First-principles data

GGA-PBEsol gives NdP2Ru2 in No. 139 (remark: not the ground state) a volume of 16.1 Å³ per atom.
PBEsol+DMFT predicts that the CoRh2Ru (1 1 0) surface in No. 123 (thickness t = 3.7 Å) has a largest lasting moment of a d shell in the paramagnet of 1.593 μB, a largest instantaneous moment of a d shell of 1.909 μB and a mass enhancement of the quasiparticles of 3.748.
HISS gives the Ca3Ga3Ge2Mn (10-10) surface in No. 189 (thickness t = 18.1 Å) a magnetic moment of 0.47 μB per atom.
SOGGA gives the GaPdSc (0 0 1) surface in No. 62 (thickness t = 15.0 Å) a work function of 4.45 eV.
LDA predicts that a sulfur dopant on a tellurium site in CsHgNaTe2 in No. 12 (1 of 12 replaced) has a theoretical widest gap near the Fermi level of 1.506 eV and a theoretical gap between filled and empty levels of 1.506 eV.
r²SCAN predicts that Mo5Pt10Ta in No. 71 has a density of 17.64 g/cm³, a mean distance to the nearest neighbour of 2.725 Å, a lattice constant a of 7.731 Å, a lattice constant b of 7.809 Å, a lattice constant c of 8.145 Å and a mean distance from Mo to its 12 nearest neighbours of 2.787 Å.
LDA (VWN)+SOC gives FI2La in No. 194 a theoretical smallest direct gap of 2.128 eV.
SOGGA predicts that Ag substituting for Mn (site 1 of 2) in Mn2FeTaO6 in R3 (1 in 8) has a net spin moment of the cell of 16 μB and a largest spin moment on one atom of 4.349 μB.
GGA-PBEsol gives Cu2YZn in No. 62 a density of states within about 0.4 eV of the Fermi level of 0.511 states/eV per atom, a shear modulus (Hill average) of 35.85 GPa, a Young's modulus (Hill average) of 95.88 GPa, a Poisson's ratio (Hill average) of 0.337, a longitudinal speed of sound in a polycrystal of 4.497 km/s and a transverse speed of sound in a polycrystal of 2.228 km/s.
GGA-PBEsol predicts that the MoO4Zr (1 0 0) surface in No. 65 (thickness t = 10.0 Å) has a magnetic moment of 0.33 μB per atom.
MACE-MPA-0 (machine-learned potential) predicts that Cu2Ni3Pd3Pt4 in No. 139 has a shear modulus (Hill average) of 65.26 GPa, a Young's modulus (Hill average) of 175.6 GPa, a highest zone-centre vibration of the computed cell of 223.4 cm⁻¹, an energy of mixing from Pt2Pd3Cu and Pt2Ni3Cu in the P4/mmm structure of 13.82 meV/atom, a Poisson's ratio (Hill average) of 0.345 and a longitudinal speed of sound in a polycrystal of 4.448 km/s.
MGGAC predicts that a (0001) slab of Sc3Zr (thickness ≈ 8 Å, Lu substituted for the outermost Sc) has a density of states within about 0.2 eV of the Fermi level of 1.296 states/eV per atom.
GGA-PBEsol predicts that Sc5Ru4Pt in P4/mmm has a volume of 16.1 Å³ per atom.
GGA-PBEsol gives BNi2Rh4Ti2 in No. 139 a formation energy of -0.65 eV per atom.
r²SCAN gives Ag2SeSiTe2 in No. 36 a hole mass (harmonic mean over directions) of 0.593 m_e.
r²SCAN predicts that Hg substituting for Ga in BaSr2Ga2Al3 in P63/mmc (1 in 8) has a density of states within about 0.4 eV of the Fermi level of 0.388 states/eV per atom.
HISS predicts that the FePdPt4 (1 1 0) surface in No. 123 (thickness t = 7.7 Å) (remark: doubtful: it includes the strain energy of another functional's geometry) has a surface energy of 1.91 J/m².
GGA-PBEsol predicts that the In3Pt2Y2 (1 1 0) surface in No. 12 (thickness t = 11.9 Å) has a work function of 3.50 eV.
r²SCAN predicts that Ba4Al4P4ON in Cmmm has a mean distance from N to its 4 nearest neighbours of 1.954 Å.
r²SCAN+D3(BJ) gives a selenium dopant on a tellurium site (site 5 of 5) in Bi2SSb2Te5 in No. 8 (1 of 15 replaced) (remark: doubtful) a substitution energy of -0.11 eV.
GGA-PBEsol gives a neutral gold-on-nickel antisite in Au2Mg4Ni in No. 166 (pure-element reservoirs, 28-atom supercell) a formation energy of -0.92 eV.
r²SCAN gives a sulfur dopant on a carbon site (next to 4 Nb and 2 V) in C5Nb4V in No. 12 (1 of 15 replaced) a lattice constant a of 10.51 Å, a lattice constant b of 3.158 Å, a lattice constant c of 7.739 Å, a mean distance from the doped site to its 6 nearest neighbours of 2.449 Å and a change in volume per atom of 3.005 %.
HSE gives SrCa5SSe3Te2 in Cm a theoretical band gap of 2.58 eV.
GGA-PBEsol gives the (110) surface of Ag2BiSbSe4 in Imma (8.6 Å film) a surface energy of 0.30 J/m².
r²SCAN+D3(BJ)-ATM predicts that ordered LaIn0.5Ga0.5 in No. 225 has a density of states within about 0.2 eV of the Fermi level of 0.487 states/eV per atom and a mean Fermi velocity of 4.156 10⁵ m/s.
HISS predicts that the Ir5Rh4 (0 1 0) surface in No. 71 (thickness t = 8.1 Å) has a density of states within about 0.2 eV of the Fermi level of 0.880 states/eV per atom.
r²SCAN predicts that the Cu2GeS2Se (0 1 0) surface in No. 44 (thickness t = 16.8 Å) has a mean distance to the nearest neighbour of 2.253 Å, a distance between the film's outermost nuclei of 15.15 Å and a shortest distance between two atoms of 2.199 Å.
HSE03+SOC predicts that the In3Te (11-20) surface in No. 166 (thickness t = 6.2 Å) (remark: doubtful: it includes the strain energy of another functional's geometry) has a surface energy of 0.26 J/m².
HSE gives Fe3MnNi2Pt6 in No. 12 (remark: not the ground state) a volume of 14.2 Å³ per atom.
r²SCAN predicts that the Pd3Sc2Sn2 (11-20) surface in No. 160 (thickness t = 4.5 Å) has a work function of 3.84 eV.
GGA-PBEsol gives Cu2EuGa2 in No. 129 a magnetic moment of 1.38 μB per atom.
SG4 predicts that a zirconium dopant on a hafnium site in AlCuHfRh in No. 216 (1 of 8 replaced) has a substitution energy of 0.07 eV.